Calculated properties

1. Co3Al4 (I4/mmm), -0.75% biaxial strain in the (001) plane: SevenNet-0 (machine-learned potential) (remark: doubtful: it relaxed to a cell whose proportions differ from the given one's by over 8%) cell volume per atom 12.5 Å3/atom
2. V2Bi5O12 (#12), without spin polarization: DFT (PBEsol) total energy referenced to the ferromagnetically initialised calculation 52.64 meV per V atom
3. Co4Ni3Pt (#10): DFT (PBEsol) mean density of states in a window of roughly ±0.2 eV centred on EF 1.130 states/eV per atom, spin polarization near EF -68.48 %, largest on-site spin moment 1.752 μB
4. VMoSiGe3 (Cm): DFT-LDA mean density of states in a window of roughly ±0.4 eV centred on EF 0.362 states/eV per atom